According to HSE06, the Pd_Al defect in α-aluminium oxide (charge -2, spin 1/2, about C1 symmetry, nucleus: Pd with 6 O at 2.07 to 2.43 Å, part of the defect and with the most spin) has a net spin on the atom (in its Voronoi cell) of 0.795 electrons, a net p spin on the atom (in its PAW sphere) of 0.003 electrons and a net d spin on the atom (in its PAW sphere) of 0.769 electrons. According to r²SCAN, Mg on Ga's site next to a vacancy of Ga in wurtzite GaN in P63mc (net spin 1 μB at charge +1 and 0 μB at charge 0) (remark: the spin is unsure; this method missed its lab check) has a transition level above valence band (+1/0) of 0.60 eV and a transition level below conduction band (+1/0) of 1.76 eV. At the rev-vdW-DF2 level, the band of the antisymmetric C-H stretch of CH3 bonded to C (6 modes per cell) at the reacting site after the step N-H* + Hf(NEtMe)4 → N-Hf(NEtMe)3* + HNEtMe on Si(100)-2×1 saturated with one NH2 and one H per dimer (NH2 groups aligned on one side of the row) (cell covering 1.2 square nanometres) (remark: not checked against measurements; the product may have lower forms) shows an infrared intensity (per cell, field normal to the surface) of 32 km/mol. According to HSE06 on r2SCAN geometries, a Ga atom (bonded to 5 O at 1.82 to 2.10 Å) in amorphous indium gallium oxide with an atomic In:Ga ratio of 1:1 (pristine, quenched model 6) (remark: such values missed their lab check; a learned potential made the glass) has a quadrupole coupling C_Q of ⁷¹Ga of -17.2 MHz. At the r2SCAN+rVV10 level, Be-doped antipolar orthorhombic Pbca Hf0.5Zr0.5O2 with 3.12% Be on the cation sites and 1.56% charge-compensating O vacancies on the O sites (epitaxially strained to the (001) plane of the polar phase at +2% biaxial strain, in its own lowest-energy orientation, single Zr16Hf15BeO63 SQS) shows a volume per cation site of 33.92 Å³ and a mean in-plane stress (positive if tensile) of 6.1 GPa. At the r²SCAN level, interstitial hydrogen in amorphous indium silicon oxide (In:Si = 5:1) (two H–In bonds (1.81 Å, 1.94 Å), first O neighbour of H at 2.69 Å, defect in the -1 charge state) (remark: a learned potential made the glass; this method's wavenumbers just missed their lab check) shows a highest harmonic wavenumber of H of 1641 cm-1 and a Bader charge of H of -0.45 e. According to r²SCAN, a Zn atom (bonded to 3 O and 1 H; to 4 O without the defect; 1.71 Å from the defect) (the lower in coupling of 2 such) at an O vacancy holding two H (charge 0; as two H on metals; the missing O was bonded to 1 Ga and 3 Zn; nearest metals Ga at 1.8 Å, Zn at 2.0 Å, Zn at 2.7 Å, Zn at 2.8 Å and Zn at 3.1 Å) in amorphous gallium zinc oxide with an atomic Ga:Zn ratio of 1:5 (remark: such values missed their lab check; a learned potential made the glass) has a quadrupole coupling C_Q of ⁶⁷Zn of -13.8 MHz and a field-gradient asymmetry η of 0.17. According to HSE06 on r2SCAN geometries, a Zn atom (bonded to 4 O; 3.47 Å from the defect) at interstitial H (charge +1; as a hydroxyl; nearest metals In at 2.4 Å, In at 2.6 Å, Ga at 3.0 Å, In at 3.1 Å and In at 3.3 Å) in amorphous In-Ga-Zn oxide (In:Ga:Zn = 3:2:1) (remark: such values missed their lab check; a learned potential made the glass) has a quadrupole coupling C_Q of ⁶⁷Zn of -23.5 MHz. At the HSE06 level, the (S_O–C_O) defect complex in monoclinic gallia (charge +1, spin 1/2, on the O site with 3 Ga at a mean 1.91 Å and the O site with 3 Ga at a mean 1.91 Å, about C1 symmetry, nucleus: S with 1 C at 1.75 Å and 2 Ga at 2.23 to 2.35 Å, part of the defect, 1.75 Å from the atom with the most spin) (remark: this charge is never the stable one) shows a quadrupole coupling eQVzz/h of ³³S of -22.3 MHz, a field-gradient asymmetry η of 0.32, a net spin on the atom (in its Voronoi cell) of 0.114 electrons, a net s spin on the atom (in its PAW sphere) of 0.001 electrons, a net p spin on the atom (in its PAW sphere) of 0.048 electrons and a net d spin on the atom (in its PAW sphere) of 0.016 electrons. At the r2SCAN ΔSCF on r2SCAN+rVV10 geometries level, a Mo atom (in C12H31MoN4, which has no bond to the surface; bonded to 4 N) of reacted Mo(NtBu)2(NMe2)2 (turned into C12H31MoN4 (with H from the slab, with no bond to the surface)) on 1 ML H(fcc)/Ru(0001) (adsorbate coverage of 0.63 per nm²) (remark: not checked against measurements; other products may be lower; a charge-transfer final state, so the main line may lie higher; less sure for a transition metal in a compound) shows a core-level Mo 3d5/2 binding-energy shift (relative to Mo bonded to 4 N in gaseous Mo(NtBu)2(NMe2)2, after adding the adsorbate-free surface's work function) of 0.21 eV and a final-state (screening) part of the Mo 3d5/2 shift (relative to Mo bonded to 4 N in gaseous Mo(NtBu)2(NMe2)2, after adding the adsorbate-free surface's work function) of -2.15 eV. According to r2SCAN molecular dynamics, the In PKA in ordered In0.5Ga0.5As (CuAu-type ordered zincblende, As_4 first-neighbour shell, 144 atoms, T = 0 K, direction [0.59 -0.24 1] at 47° to the closest bond, passing 1.1 Å from the As atom 4.7 Å ahead, one MD run with a 13.1 eV recoil) has a kinetic energy of the struck atom (at 834.42 fs) of 0.58 eV and a kinetic energy of the struck atom (at 1254.42 fs) of 0.09 eV. According to r2SCAN on r2SCAN+rVV10 geometries, an O atom (in CHO; bonded to C, and to Ge of the surface) of reacted CO (turned into CHO2 (with OH from the slab, on Ge)) on Ge(100)-2×1 surface saturated with H–Ge–Ge–OH dimers, all oriented the same way within a row (adsorbate coverage of 0.78 per nm²) (remark: other products may be lower) has a Bader charge of O (ground state) of -1.20 e, a Bader charge of O (with the core hole, counting its charge) of -0.72 e and an adsorbate's gain of Bader electrons with the core hole (which overstates the charge transfer) of 0.43. At the PBE0-D3(BJ)//ωB97X-D3(BJ) level, the gas-phase dissociative electron attachment e⁻ + Ti(NCO)(NMe2)3 → Ti(NCO)(NMe2)2 + NMe2⁻ (remark: not checked against measurements) shows a thermochemical threshold energy at 0 K of 2.86 eV. According to HSE06 on r2SCAN geometries, BAs (F-43m) at 6.25% Si occupancy of the B site (2.3×10²¹ Si atoms per cm³) (periodic dopants in charge state q = 0, undoped lattice parameters from r2SCAN, w/o SOC) (remark: this method missed its lab check) has a computed change in the band gap (undoped host with as many electrons in jellium) of -0.066 eV, an optical effective mass (undoped host with as many electrons in jellium) of 0.386 m_e and a unscreened plasma energy (undoped host with as many electrons in jellium) of 2.86 eV. At the CCSD(T)//ωB97X-D3(BJ) level, the gas-phase ion-pair formation e⁻ + TiCl4(NCMe) → TiCl4⁻ + MeCN⁺ + e⁻ (NCMe: acetonitrile) (remark: not checked against measurements; some of this molecule's thresholds have a large triples correction) shows a thermochemical threshold energy at 0 K of 9.81 eV. At the HSE06 level, the (V_C–Sn_C) defect complex in diamond (carbon) (most favourable atomic arrangement for each defect charge) shows a lowest principal value of the elastic dipole (positive if it expands the crystal) (charge -2, Fermi level at the valence band top) of 2.1 eV, a middle principal value of the elastic dipole (positive if it expands the crystal) (charge -2, Fermi level at the valence band top) of 48.9 eV and a highest principal value of the elastic dipole (positive if it expands the crystal) (charge -2, Fermi level at the valence band top) of 48.9 eV. At the LAK on r2SCAN geometries level, an In atom (neighbours O at 2.03, 2.05, 2.15 and 2.21 Å; nearest metal Ga at 3.12 Å; 2.26 Å from the defect) at an O vacancy (charge +1; the missing O was bonded to 2 In and 1 Ga; nearest metals Ga at 1.7 Å, In at 2.3 Å, In at 2.4 Å, In at 3.1 Å and Ga at 3.5 Å) in amorphous indium gallium oxide with an atomic In:Ga ratio of 3:1 (remark: a learned potential made the glass; this form is never the stable one in HSE06) shows a net s spin on the atom (in its PAW sphere) of -0.001 electrons, a net p spin on the atom (in its PAW sphere) of 0.001 electrons and a net d spin on the atom (in its PAW sphere) of 0.009 electrons. According to G0W0@ωB97X-D3(BJ)//ωB97X-D3(BJ), gaseous CoCp(CO)(py) (name: carbonyl(cyclopentadienyl)(pyridine)cobalt) (remark: not checked against measurements; a ground state's spin is unsure) has a binding energy of occupied level 13 (counted from the highest, with levels of like energy grouped) of 11.1 eV, a binding energy of occupied level 14 (counted from the highest, with levels of like energy grouped) of 11.2 eV, a binding energy of occupied level 15 (counted from the highest, with levels of like energy grouped) of 11.4 eV, a binding energy of occupied level 16 (counted from the highest, with levels of like energy grouped) of 11.7 eV, a binding energy of occupied level 17 (counted from the highest, with levels of like energy grouped) of 12.3 eV and a binding energy of occupied level 18 (counted from the highest, with levels of like energy grouped) of 12.7 eV. At the ωB97M-V//r2SCAN+rVV10 level, the reaction Al(CH3)3(g) → Al(CH3)2* + CH3* (dissociative adsorption; Al(CH3)2 goes to the Sb atom and CH3 to the In atom) at two bonded surface atoms (bare In and bare Sb) on unpassivated clean InSb(110) surface (cell cross-section 1.80 nm² parallel to the surface) (remark: r2SCAN+rVV10 missed its lab check on barriers) shows an activation barrier (from the adsorbed state) of 0.33 eV, a transition-state energy (relative to the separated reactants) of -0.48 eV, a reverse barrier of 0.41 eV and an overall barrier (largest rise from any state to a later one) of 0.33 eV. At the RPBE//rev-vdW-DF2 level, the reaction Al(C2H5)3I* → Al(C2H5)3* + I* on Al-terminated D023-ZrAl3(110) (remark: this method puts whole depositions too far uphill) shows a reaction energy (each species adsorbed separately) of -0.23 eV. According to r2SCAN ΔSCF on r2SCAN+rVV10 geometries, a C atom (in a molecule with no bond to the surface; bonded to H and 2 C; one of 3 alike) of intact adsorbed pyridine on α-cristobalite SiO2(101) with 2.4 OSiMe3 and 2.4 OH per nm² (coverage 0.61 per nm²) (remark: not checked against measurements; one of several forms of this termination) has a core-level C 1s binding-energy shift (relative to C bonded to H and 2 C in gaseous pyridine, a mean over 3 such atoms) of -0.33 eV, an initial-state part of the C 1s shift (relative to C bonded to H and 2 C in gaseous pyridine, a mean over 3 such atoms) of 0.52 eV and a final-state (screening) part of the C 1s shift (relative to C bonded to H and 2 C in gaseous pyridine, a mean over 3 such atoms) of -0.85 eV. At the PBEsol ΔSCF on HSE06+D3(BJ) geometries level, a Si atom (bonded to 3 O at 1.59 to 1.60 Å and 1 S at 2.33 Å; 2.6 Å from the defect's centre; 1.4 Å into the amorphous SiO2 from the interface) at an O vacancy (charge +2; 1.8 Å into the amorphous SiO2 from the interface) in a stack of single-layer MoS2 with an amorphous SiO2 overlayer (remark: atoms' shifts narrowly missed their lab check; one small model of the interface; includes a wider rearrangement of the stack; the frozen core made Si's shifts 12% too large in test molecules) shows a core-level Si 2p binding-energy shift (relative to the mean line inside the amorphous SiO2 without the defect) of 0.52 eV, an initial-state part of the Si 2p shift (relative to the mean line inside the amorphous SiO2 without the defect) of 1.73 eV and a final-state (screening) part of the Si 2p shift (relative to the mean line inside the amorphous SiO2 without the defect) of -1.21 eV. According to PBE0-D3(BJ)//ωB97X-D3(BJ), the protonolysis reaction Ta(CH3)3Cl2(g) + PH3(g) → Ta(CH3)3(PH2)Cl(g) + HCl(g) (remark: the same calculation in ωB97M-V missed its lab check on transition metals' reaction enthalpies) has a reaction enthalpy at 298 K of 138.2 kJ/mol. According to binary-encounter-Bethe (BEB) theory on G0W0 levels//ωB97X-D3(BJ), gaseous Si(O)MeF (name: fluoro(methyl)oxosilicon) (remark: not checked against measurements) has a total electron-impact ionization cross section at 12 eV of 0.0750 Å², a total electron-impact ionization cross section at 15 eV of 0.636 Å², a total electron-impact ionization cross section at 20 eV of 2.22 Å², a total electron-impact ionization cross section at 30 eV of 4.90 Å², a total electron-impact ionization cross section at 50 eV of 7.43 Å² and a total electron-impact ionization cross section at 70 eV of 8.21 Å².